Calculated properties

We ran LDA+U+SOC on francium cesium manganese bromide (FrCsMn2Br6) (#187) (remark: not the ground state; doubtful: it includes the strain energy of another functional's geometry) and found that its ΔH_mix relative to FrMnBr3 (P63/mmc) and CsMnBr3 (P63/mmc) is -0.092 meV/atom.